trigonal InGaF6 in P-31c, neutral interstitial oxygen atom, 48-atom cell / DFT-r2SCAN / displacement d_max of the most displaced host atom: 1.176 angstrom
rhombohedral Sb4Se3 in R-3m, neutral interstitial hydrogen atom, 28-atom cell / r2SCAN+D3(BJ) / displacement d_max of the most displaced host atom: 0.792 angstrom
trigonal Ba2MgF6 in P-3m1, neutral interstitial oxygen atom, 27-atom cell / DFT-r2SCAN / displacement d_max of the most displaced host atom: 1.015 angstrom
orthorhombic SiO2 in Cmc21, neutral interstitial argon atom, 24-atom cell / DFT-HSE06 / displacement d_max of the most displaced host atom: 0.175 angstrom
tetragonal BaCuSi2O6 in I4/mmm, neutral interstitial hydrogen atom, 40-atom cell / DFT-r2SCAN / displacement d_max of the most displaced host atom: 0.139 angstrom
rhombohedral Mg4AuSn in R-3m, neutral interstitial oxygen atom, 24-atom cell / DFT-r2SCAN / displacement d_max of the most displaced host atom: 0.582 angstrom
calcite-type FeBO3, neutral oxygen self-interstitial, 40-atom cell / DFT-PBEsol / displacement d_max of the most displaced host atom: 0.729 angstrom
trigonal KAgSiF6 in P312, neutral interstitial oxygen atom, 27-atom cell / DFT-r2SCAN / displacement d_max of the most displaced host atom: 0.503 angstrom